First-principles data

Task: estimate the optB88-vdW//rev-vdW-DF2 result for adsorbed Al(C2H5)3 on Al/Ni-terminated NiAl(110) (remark: the same calculation in rev-vdW-DF2 missed its lab check on binding energies).
Answer: ΔG of adsorption at 200 °C and a pressure of 10 Pa, harmonic adsorbate model 0.18 eV, ΔG of adsorption at 300 °C and a pressure of 10 Pa, harmonic adsorbate model 0.48 eV and ΔG of adsorption at 400 °C and a pressure of 10 Pa, harmonic adsorbate model 0.76 eV

Q: What does HSE06-D3(BJ)//r²SCAN+rVV10 with a ωB97M-V cluster correction give for the reaction SiH2Br2(g) → SiH2Br* + Br* (dissociative adsorption) at the two atoms of one dimer (bare Si and bare Si) on Si(001) 2x1 (rest of the surface covered with Cl) (2.36 nm² cell) (remark: r2SCAN+rVV10 missed its lab check on barriers)?
A: The activation energy from the adsorbed state is 0.19 eV, the transition state energy ETS referenced to the non-interacting reactants is -0.73 eV and the barrier ΔE‡ to the back reaction is 1.78 eV.

Task: estimate the HSE06 on r²SCAN geometries result for a Zn atom (bonded to 5 O; 3.87 Å from the defect) at an O vacancy holding one H (charge -1; as H on metal; the missing O was bonded to 2 In and 1 Ga; nearest metals Ga at 1.8 Å, In at 1.8 Å, In at 2.0 Å, Ga at 3.2 Å and Ga at 3.2 Å) in amorphous In-Ga-Zn-O (In:Ga:Zn = 1:3:2) (remark: such values missed their lab check; a learned potential made the glass; it may ionize in a larger cell; metals trap two of the electrons, and in HSE06 such forms are almost never as stable as charge +1).
Answer: C_Q (e²qQ/h) of ⁶⁷Zn -15.6 MHz

Task: estimate the rev-vdW-DF2 result for MoO2Cl2 on Si-terminated Mo3Si(110) (remark: this method missed its lab check).
Answer: adsorption energy E_ads (negative = bound) -2.97 eV and reaction energy to form it from solid molybdenum and gaseous HCl, H2O and H2 -3.48 eV

Task: estimate the r2SCAN result for an O atom (bonded to 2 In and 1 Ga; 4.00 Å from the defect) at an O vacancy holding one H (charge +1; as H on metal; the missing O was bonded to 3 In and 1 Ga; nearest metals Ga at 1.9 Å, In at 2.2 Å, In at 2.5 Å, In at 2.8 Å and In at 3.2 Å) in a-InGaO (In:Ga = 1:1) (remark: not checked against measurements; a learned potential made the glass; without the cell's charged background, about 0.2 eV higher per unit of positive charge; with the core hole its sign may differ).
Answer: initial-state O 1s core-level binding energy shift relative to the O average in the defect-free film 0.29 eV and initial-state O 1s core-level shift (CLS) from the same atom's binding energy in the pristine structure 0.07 eV

Task: estimate the PBE0-D3(BJ)//ωB97X-D3(BJ) result for the gas-phase ion-pair formation e⁻ + Ti(OMe)4(OH2) → Ti(OMe)4⁻ + H2O⁺ + e⁻ (remark: not checked against measurements).
Answer: thermodynamic threshold energy at 0 K 12.37 eV

Task: estimate the HSE06 result for Ge on Sn's site beside a vacancy of S in free-standing monolayer 1T-SnS2 (remark: such values missed their lab check).
Answer: ε(+2/+1) − Ev 1.04 eV, Ec − ε(+2/+1) 1.48 eV, CTL (+2/+1) w.r.t. vacuum -6.40 eV, ε(+1/0) − Ev 1.33 eV, donor ionization energy (+1/0) 1.19 eV and CTL (+1/0) w.r.t. vacuum -6.11 eV

Q: What does optB88-vdW//rev-vdW-DF2 give for ring opening of adsorbed cyclo[CCCCHCHCH] to CCHCHCHCC* on Ir(211) (remark: not checked against measurements)?
A: The ΔEr (each adsorbed species calculated separately) is -0.08 eV.